{"formula": "rutile VO2", "sg": "P4_2/mnm, No. 136", "case": "(001)-oriented surface, 5.6 Å thick", "xc": "LDA", "density of states within about 0.2 eV of the Fermi level [states/eV per atom]": 0.644, "spin polarisation near the Fermi level [%]": 48.11, "largest spin moment on one atom [μB]": 0.958}
{"formula": "Al2Cu", "case": "(110) thin film, ~12 Å thick", "xc": "revPBE", "density of states within about 0.2 eV of the Fermi level [states/eV per atom]": 0.344}
{"formula": "PtPI", "sg": "P3m1, No. 156", "case": "two-dimensional structure, 2L", "xc": "PW91", "density of states within about 0.2 eV of the Fermi level [states/eV per atom]": 0.426}
{"formula": "B20 NiSi", "case": "(001)-oriented surface, 6.7 Å thick", "xc": "LDA", "density of states within about 0.2 eV of the Fermi level [states/eV per atom]": 0.377}